Calculations on CsRb7As2I2 in Pm with MS-PBEl (remark: doubtful: it includes the strain energy of another functional's geometry) yield an E_form of -0.69 eV per atom.

With DFT (PBEsol), we obtain for a (001) slab of La2Sb in Pnma (slab thickness = 10.5 Å) an E_vac − E_F of 2.84 eV.

With mBJ, we obtain for Hg2SeS in P2_1/m (remark: doubtful) a reciprocal of the direction-averaged inverse hole effective mass of 0.876 m₀.

With hybrid DFT (HSE06), we obtain for the S(O) defect in Sr5Bi2O2 in P4/mmm (on 1 of 8 sublattice sites) a calculated largest eigenvalue gap in the neighborhood of the Fermi level of 1.309 eV and a calculated HOMO-LUMO energy gap ΔE_HL of 1.309 eV.

With DFT (LDA), we obtain for a (101) slab of Rb2PdI6 in I4/m (slab thickness = 19.0 Å) an ionisation energy of 5.64 eV.

With DFT (PBEsol), we obtain for a (10-10) slab of PrCd2 in P6/mmm (slab thickness = 8.8 Å) an E_vac − E_F of 4.22 eV.

Calculations on a neutral V-on-Ti antisite in Ta3TiVC5 in R3m (40-atom cell) with DFT (r2SCAN) yield an avg. 1NN radial relaxation around the defect (+ outward, − inward) of -0.017 Å and a largest displacement of a host atom of 0.098 Å.

Calculations on the C(i)⁰ defect in Yb5Sn3 in I4/mcm (simulation box of 32 atoms) with DFT (PBEsol) (remark: doubtful: it relaxed to a cell whose proportions differ from the given one's by over 8%) yield a density of electronic states g(E) within roughly 0.4 eV on either side of the Fermi level of 7.772 states/eV per atom.

With DFT (r2SCAN), we obtain for a (110) slab of CsSnS3 (thickness ~7 Å, O replacing the outermost S atoms) an electron affinity (EA) of 2.44 eV.

With DFT (LDA), we obtain for Mo3Ni in Pm-3n a density of electronic states g(E) within roughly 0.4 eV on either side of the Fermi level of 1.101 states/eV per atom.

With DFT (PBEsol), we obtain for LaLu3W6O24 in P1 an average electron effective mass of 2.93 m₀.

With DFT (r2SCAN), we obtain for the Vac(Pt)⁰ defect (4-fold site) in Sr2Pt4Si3 in C2 (36-atom host supercell, chemical potentials taken from the elemental phases) (remark: doubtful: the cells may differ in a second way, such as a distortion that only some of them made, so their differences needn't come from the stated change) a ΔE_f of 1.82 eV.

Calculations on La2AgCu in Pmn2_1 with BEEF-vdW (remark: doubtful: it includes the strain energy of another functional's geometry) yield an E_form of -0.21 eV per atom.

Calculations on a neutral Ga vacancy in GaAl4P4As in I-4 (40-atom cell) with BLYP+SOC yield a net spin magnetization integrated over the cell of 2.992 μ_B, a max. atomic spin moment m_s of 0.253 μ_B and a maximum absolute site-resolved orbital moment m_orb of 0.001 μ_B.

Calculations on the Vac(Ca)⁰ defect in SrCaIr2Si2 in P4mm (24-atom host supercell, chemical potentials taken from the elemental phases) with OFR2 (remark: doubtful: it includes the strain energy of another functional's geometry) yield a ΔE_f of 2.28 eV.

Calculations on Ag2FeGeSe4 in Pmn2_1 with hybrid DFT (HSE06) yield a calculated largest eigenvalue gap in the neighborhood of the Fermi level of 1.168 eV, a calculated HOMO-LUMO energy gap ΔE_HL of 1.168 eV and a max. atomic spin moment m_s of 3.429 μ_B.